According to Boltzmann equation in r2SCAN, with Cd's mass set to 200.6, AlCd2CuS4 (space group I-4) (temperature: 300, mass of: Cd, mass: 200.6) has an off-diagonal share of the phonon thermal conductivity at 300 K from r2SCAN Boltzmann transport with one atomic species assigned a different mass of 1.92 %, a r2SCAN BTE 4ph share of heat-carrying phonon scattering at T = 300 K with mass substitution on one element of 17.9 %, a Λ_50 at 300 K (phonon BTE, r2SCAN, mass of one element changed) of 199.6 nm, an a-axis lattice thermal conductivity κ_lat at 300 K with mass substitution on one element (r2SCAN, phonon BTE) of 4.92 W/(m K), a κ_l,b (300 K, BTE, r2SCAN, mass substitution on one element) of 4.92 W/(m K) and a κ_ph ∥ c (300 K, phonon BTE, DFT-r2SCAN, modified mass for one element) of 3.86 W/(m K).